Compound  Case  Functional  Work function [eV]
stage-1 LiC₆ (101̄0) surface  film thickness 3.7 Å  PBEsol  6.24